DFT results

Compound	System	Theory	Remark	Result
gas-phase electron-impact dissociative ionization e + GeBr2I → GeBr2⁺ + I + 2e	-	B2GP-PLYP-D3(BJ)//ωB97X-D3(BJ)	not checked against measurements	reaction threshold energy from thermochemistry at 0 K 10.51 eV
gaseous Ru(C2H4)(CO)	name: carbonyl(ethylene)ruthenium	binary-encounter-Bethe (BEB) theory on Hartree-Fock orbitals with an ωB97M-V threshold	not checked against measurements; Hartree-Fock's electronic state may differ from DFT's; a ground state's spin is unsure	rate coefficient for ionization by electron impact (Maxwell–Boltzmann distribution, k_BT_e = 2 eV) 1e-15 m³/s; rate coefficient for ionization by electron impact (Maxwell–Boltzmann distribution, k_BT_e = 3 eV) 5.6e-15 m³/s; rate coefficient for ionization by electron impact (Maxwell–Boltzmann distribution, k_BT_e = 5 eV) 2.7e-14 m³/s; rate coefficient for ionization by electron impact (Maxwell–Boltzmann distribution, k_BT_e = 10 eV) 1.2e-13 m³/s
amorphous multicomponent oxide with In, Ga and Zn cations in a mole ratio of 2:1:3	In atom (neighbours O at 2.09, 2.13, 2.19, 2.22, 2.33 and 2.36 Å; nearest metal Ga at 3.24 Å), quenched, defect-free, sample ID 1	HSE06 ΔSCF on r²SCAN geometries	not checked against measurements; a learned potential made the glass	In 3d BE shift vs. mean In BE of the defect-free film 0.10 eV
the reaction CH2CHC* → CH2* + CHC* on Co/Si-terminated CoSi(100) precovered with 15.4 Si per nm²	1.17 nm² cell	harmonic transition-state theory on optB88-vdW//rev-vdW-DF2	the same calculation in rev-vdW-DF2 missed its lab check on clean surfaces' barriers; the surface itself rearranges; the barrier may be too high, as the path starts above the reactants' lowest state	common logarithm of the rate constant of the back reaction in s⁻¹ per site, at 300 °C and unit coverages -10.2
Ru(10-10) with subsurface interstitial O	O: 1.4 at./nm², strongest-binding site ≤ 2.15 Å deep	rev-vdW-DF2	-	greatest distance moved by a host atom 0.54 angstrom; elastic strain energy stored in the host lattice 2.21 eV
Mo(110)-(2×1) with 0.5 ML of O in threefold hollow sites	surface Mo atom (bonded to 2 O and 10 Mo, and to F of the adsorbate; 1.1 Å below the adsorbate-free surface's top heavy atom; one of 2 alike) beside reacted XeF2 (split into Xe (with no bond to the surface) and 2 × F (on Mo)), at a coverage of 0.89/nm²	PBEsol ΔSCF on r²SCAN+rVV10 geometries	its lab check passed, but had no case like this; other products may be lower	Mo 3d5/2 core-level binding energy relative to E_F (calibrated against one experimental peak) 228.34 eV; Mo 3d5/2 binding energy shift relative to the substrate peak 0.44 eV
one Ti atom adsorbed on 6% biaxially tensile-strained free-standing pristine graphene	at the saddle point for penetration through the sheet	r²SCAN+rVV10	-	out-of-plane distance from the centre plane of the sheet 0.15 angstrom; Ti Bader charge 1.67 e; Ti magnetic moment (Hirshfeld) 0.66 Bohr magnetons; total magnetization 2 Bohr magnetons; distance of closest approach between Ti and C atoms 1.95 angstrom; sheet deformation energy 10.24 eV
Cl-loss channel forming Mn(CO)4⁻ in DEA to gaseous MnCl(CO)4	-	B2GP-PLYP-D3(BJ)//ωB97X-D3(BJ)	not checked against measurements; the double hybrid and the other functionals disagree	reaction threshold energy from thermochemistry at 0 K 0.40 eV